First-principles data

| Compound | Case | Method | Remark | Standard deviation over samples of the lowest formation energy plus long-range migration barrier, charge +1 [eV] |
|---|---|---|---|---|
| interstitial H in amorphous In-Ga-Zn oxide (In:Ga:Zn = 2:2:1) | Fermi level at the conduction band minimum, against ½H2 | r²SCAN | a learned potential made the glass; the activation energy is too high, to judge by measurements | 0.11 |
| interstitial H in amorphous In-Ti oxide (In:Ti = 5:1) | Fermi level at the conduction band minimum, against ½H2 | r²SCAN | a learned potential made the glass; the activation energy is too high, to judge by measurements on In-Ga-Zn oxides | 0.08 |